Calculations on an O atom (of a hydroxyl; neighbours Ga at 1.84 Å (which has 4 O), Zn at 2.00 Å (4 O); H at 0.982 Å; 0.98 Å from the defect) at interstitial H (charge +1; as a hydroxyl; nearest metals Ga at 2.3 Å, Zn at 2.6 Å, Zn at 2.8 Å, Ga at 3.3 Å and In at 3.5 Å) in amorphous InGaZnO4 of low density (5.24 g/cm³) (1 eV broadening, energy scale calibrated to ZnO's measured peak) with LAK with a full core hole on r2SCAN geometries (remark: such values missed their lab check; a learned potential made the glass) yield an E_onset (O K-edge, σ = 0.25 Mb) of 533.97 eV, an absorption-weighted mean photon energy ⟨E⟩ at the O K edge from 528 to 548 eV of 539.28 eV and a position of the only O K-edge absorption peak of 537.9 eV.